Calculated properties

| Crystal | Space group | System | Theory | Remark | Result | experiment |
|---|---|---|---|---|---|---|
| zinc-blende Si0.5Ge0.5 | - | - | RPBE | - | VRH shear modulus G 53.99 GPa; Hill-averaged Young's modulus 128.7 GPa; elastic stiffness coefficient c11 124.4 GPa; elastic stiffness coefficient c12 42.29 GPa; elastic stiffness coefficient c44 64.88 GPa | - |
| Nb2TaCN2 | P3m1 | - | MACE-MPA-0 (machine-learned potential) | - | VRH shear modulus G 127.5 GPa; Hill-averaged Young's modulus 339.8 GPa; elastic stiffness coefficient c11 550.5 GPa; elastic stiffness coefficient c12 246.2 GPa; elastic stiffness coefficient c13 201.6 GPa; elastic stiffness coefficient c33 653.6 GPa | - |
| ordered InAs0.5Sb0.5 | P-4m2 | - | DFT-PBEsol | doubtful: the k-mesh, or the interpolation on it, may be too coarse | VRH shear modulus G 20.94 GPa; Hill-averaged Young's modulus 54.96 GPa; elastic stiffness coefficient c11 79.02 GPa; elastic stiffness coefficient c12 28.84 GPa; ν_H 0.312; H_V (empirical estimate) 3.162 GPa | - |
| HfTaCSi | R3m | - | SevenNet-0 (machine-learned potential) | - | VRH shear modulus G 69.34 GPa; Hill-averaged Young's modulus 183.6 GPa; elastic stiffness coefficient c11 259.5 GPa; elastic stiffness coefficient c12 108.6 GPa; elastic stiffness coefficient c13 144.3 GPa; elastic stiffness coefficient c33 253.7 GPa | - |
| HfTi2Nb3N6 | C2/m | - | SevenNet-0 (machine-learned potential) | - | VRH shear modulus G 89.94 GPa; Hill-averaged Young's modulus 242.6 GPa | - |
| Ni3SeO6 | R3 | - | DFT-PBEsol | not the ground state | VRH shear modulus G 81.50 GPa; Hill-averaged Young's modulus 214.5 GPa; elastic stiffness coefficient c11 328.8 GPa; elastic stiffness coefficient c12 154.2 GPa; elastic stiffness coefficient c13 132.9 GPa; elastic stiffness coefficient c33 266.2 GPa | - |
| YScN2 | P3m1 | - | PET-MAD-S 1.6 (machine-learned potential) | - | VRH shear modulus G 133.5 GPa; Hill-averaged Young's modulus 315.0 GPa; elastic stiffness coefficient c11 333.6 GPa; elastic stiffness coefficient c12 77.98 GPa; elastic stiffness coefficient c13 73.88 GPa; elastic stiffness coefficient c33 357.2 GPa | - |
| TiP | Fm-3m | - | PET-MAD-S 1.6 (machine-learned potential) | - | VRH shear modulus G 74.96 GPa; Hill-averaged Young's modulus 187.6 GPa; elastic stiffness coefficient c11 314.8 GPa; elastic stiffness coefficient c12 31.30 GPa; elastic stiffness coefficient c44 47.51 GPa; ν_H 0.251 | - |
| Cu2Co3Ni3 | P-4m2 | - | SevenNet-l3i5 (machine-learned potential) | - | VRH shear modulus G 80.75 GPa; Hill-averaged Young's modulus 214.0 GPa; elastic stiffness coefficient c11 266.6 GPa; elastic stiffness coefficient c12 185.5 GPa; elastic stiffness coefficient c13 170.3 GPa; elastic stiffness coefficient c33 253.4 GPa | - |
| CdMgC2S6 | R-3 | - | PET-OMat-S (machine-learned potential) | - | VRH shear modulus G 17.80 GPa; Hill-averaged Young's modulus 47.29 GPa; elastic stiffness coefficient c11 90.77 GPa; elastic stiffness coefficient c12 38.14 GPa; elastic stiffness coefficient c13 32.00 GPa; elastic stiffness coefficient c33 50.17 GPa | - |
| SC16 GaAs | Pa-3 | - | GFN1-xTB (tight binding) | - | VRH shear modulus G 33.12 GPa; Hill-averaged Young's modulus 82.40 GPa; elastic stiffness coefficient c11 99.05 GPa; elastic stiffness coefficient c12 30.98 GPa; elastic stiffness coefficient c44 32.52 GPa; ν_H 0.244 | GaAs (F-43m): shear modulus = 48.7 GPa, Young's modulus = 116 GPa, Poisson's ratio = 0.24 |
| rock-salt ZrN | Fm-3m | - | MACE-MPA-0 (machine-learned potential) | - | VRH shear modulus G 127.1 GPa; Hill-averaged Young's modulus 326.0 GPa; elastic stiffness coefficient c11 482.8 GPa; elastic stiffness coefficient c12 133.6 GPa; elastic stiffness coefficient c44 102.5 GPa; ν_H 0.283 | shear modulus = 153 GPa (rock salt, average shear modulus), Young's modulus = 510 GPa (fcc), C11 = 471 GPa (rock salt), C12 = 88 GPa (rock salt), C44 = 138 GPa (rock salt), Poisson's ratio = 0.25 |
| Lu2GaAlO6 | C2/m | - | MACE-MPA-0 (machine-learned potential) | - | VRH shear modulus G 83.17 GPa; Hill-averaged Young's modulus 215.7 GPa; ν_H 0.297; longitudinal wave velocity of the polycrystalline aggregate 5.981 km s⁻¹; isotropic aggregate V_S 3.215 km s⁻¹; θ_D from elastic constants 477.7 K | - |
| Ta3WC4 | R-3m | - | PET-MAD-S 1.6 (machine-learned potential) | - | VRH shear modulus G 146.9 GPa; Hill-averaged Young's modulus 374.8 GPa; elastic stiffness coefficient c11 464.5 GPa; elastic stiffness coefficient c12 160.1 GPa; elastic stiffness coefficient c13 211.4 GPa; elastic stiffness coefficient c33 407.4 GPa | - |
| ordered Ga0.5Al0.5P | R3m | lattice fixed to that of GaAlAs2 | DFT-PBE | - | VRH shear modulus G 42.84 GPa; Hill-averaged Young's modulus 96.56 GPa; elastic stiffness coefficient c11 105.2 GPa; elastic stiffness coefficient c12 15.20 GPa; elastic stiffness coefficient c13 9.25 GPa | - |
| AlAs | Pa-3 | - | DFT-r2SCAN | - | VRH shear modulus G 50.28 GPa; Hill-averaged Young's modulus 122.7 GPa; total energy per atom referenced to the wurtzite (B4) structure 172.5 meV per atom; ν_H 0.220; H_V (empirical estimate) 7.592 GPa | AlAs (F-43m): shear modulus = 42.4 GPa, Young's modulus = 116 GPa; AlAs (sphalerite, F-43m): microindentation hardness = 500 kgf/mm²; AlAs (zincblende, F-43m): Poisson's ratio = 0.26 |
| Pb2AsTaS6 | C2/m | - | SevenNet-l3i5 (machine-learned potential) | - | VRH shear modulus G 15.93 GPa; Hill-averaged Young's modulus 43.99 GPa; ν_H 0.380; longitudinal wave velocity of the polycrystalline aggregate 3.681 km s⁻¹; isotropic aggregate V_S 1.617 km s⁻¹; θ_D from elastic constants 189.8 K | - |
| Sn3SSe2 | P-3m1 | - | DFT-PBE | doubtful | VRH shear modulus G 31.30 GPa; Hill-averaged Young's modulus 77.76 GPa; elastic stiffness coefficient c11 89.66 GPa; elastic stiffness coefficient c12 24.94 GPa; elastic stiffness coefficient c13 36.47 GPa; elastic stiffness coefficient c33 77.00 GPa | - |
| ordered Sn0.2Si0.8C | I-4m2 | - | DFT-PBE | - | VRH shear modulus G 153.9 GPa; Hill-averaged Young's modulus 364.2 GPa; elastic stiffness coefficient c11 433.8 GPa; elastic stiffness coefficient c12 24.12 GPa; elastic stiffness coefficient c13 118.9 GPa | - |
| ordered Hf0.5Zr0.5N | Pmmn | - | PET-OMat-S (machine-learned potential) | - | VRH shear modulus G 142.9 GPa; Hill-averaged Young's modulus 357.2 GPa; ν_H 0.249; longitudinal wave velocity of the polycrystalline aggregate 6.431 km s⁻¹; isotropic aggregate V_S 3.716 km s⁻¹; θ_D from elastic constants 537.3 K | - |
| ordered Sn0.5Si0.5O2 | P2 | - | MACE-MPA-0 (machine-learned potential) | - | VRH shear modulus G 19.13 GPa; Hill-averaged Young's modulus 48.49 GPa | - |
| LiInF2 | P4/mmm | - | SevenNet-0 (machine-learned potential) | - | VRH shear modulus G 3.79 GPa; Hill-averaged Young's modulus 10.93 GPa; elastic stiffness coefficient c11 36.67 GPa; elastic stiffness coefficient c12 34.38 GPa; elastic stiffness coefficient c13 23.01 GPa; elastic stiffness coefficient c33 52.79 GPa | - |
| BaSe | Fm-3m | on the lattice of BaTe | DFT-PBE | - | VRH shear modulus G 13.22 GPa; Hill-averaged Young's modulus 30.58 GPa; elastic stiffness coefficient c11 27.87 GPa; elastic stiffness coefficient c12 8.31 GPa; elastic stiffness coefficient c44 16.19 GPa | - |
| ScInGa2O6 | R3 | - | MACE-MPA-0 (machine-learned potential) | - | VRH shear modulus G 70.41 GPa; Hill-averaged Young's modulus 184.1 GPa; elastic stiffness coefficient c11 291.7 GPa; elastic stiffness coefficient c12 142.6 GPa; elastic stiffness coefficient c13 92.35 GPa; elastic stiffness coefficient c33 224.0 GPa | - |
| Al3AsSb2 | Imm2 | - | PET-MAD-S 1.6 (machine-learned potential) | - | VRH shear modulus G 31.56 GPa; Hill-averaged Young's modulus 79.58 GPa | - |
| V4CN3 | Pm-3m | at p = 7.5 GPa | GFN1-xTB (tight binding) | - | VRH shear modulus G 89.19 GPa; Hill-averaged Young's modulus 233.9 GPa; elastic stiffness coefficient c11 363.4 GPa; elastic stiffness coefficient c12 128.4 GPa; elastic stiffness coefficient c44 74.07 GPa; ν_H 0.311 | - |
| wurtzite GaSb | P63mc | - | WC | - | VRH shear modulus G 29.47 GPa; Hill-averaged Young's modulus 73.97 GPa; elastic stiffness coefficient c11 93.89 GPa; elastic stiffness coefficient c12 32.65 GPa; elastic stiffness coefficient c13 23.23 GPa; elastic stiffness coefficient c33 107.0 GPa | GaSb (F-43m): Young's modulus = 85 GPa (polycrystal, 298 K); GaSb (phase not stated): shear modulus = 34.2 GPa (isotropic average) |
| Cu2CdZnO4 | Pm | - | MACE-MPA-0 (machine-learned potential) | - | VRH shear modulus G 18.54 GPa; Hill-averaged Young's modulus 52.61 GPa | - |
| NbReP | Pnma | - | SevenNet-l3i5 (machine-learned potential) | - | VRH shear modulus G 49.77 GPa; Hill-averaged Young's modulus 141.1 GPa; ν_H 0.417; longitudinal wave velocity of the polycrystalline aggregate 5.508 km s⁻¹; isotropic aggregate V_S 2.078 km s⁻¹; θ_D from elastic constants 285.3 K | - |
| ordered PbS0.5Se0.5 | P4/mmm | - | PET-OMat-S (machine-learned potential) | - | VRH shear modulus G 24.53 GPa; Hill-averaged Young's modulus 63.51 GPa; total-energy difference E − E_C2/m 6.81 meV per atom; ν_H 0.294; longitudinal wave velocity of the polycrystalline aggregate 3.323 km s⁻¹; isotropic aggregate V_S 1.794 km s⁻¹ | - |
| TlAlPAs | P3m1 | on the lattice of InAlPAs | DFT-PBEsol | - | VRH shear modulus G 28.70 GPa; Hill-averaged Young's modulus 75.95 GPa; elastic stiffness coefficient c11 111.2 GPa; elastic stiffness coefficient c12 54.72 GPa; elastic stiffness coefficient c13 43.69 GPa; elastic stiffness coefficient c33 138.4 GPa | - |
| ZrSiSe | P4/nmm | - | MACE-MPA-0 (machine-learned potential) | - | VRH shear modulus G 80.91 GPa; Hill-averaged Young's modulus 189.1 GPa; elastic stiffness coefficient c11 247.2 GPa; elastic stiffness coefficient c12 71.27 GPa; elastic stiffness coefficient c13 47.89 GPa; elastic stiffness coefficient c33 106.5 GPa | - |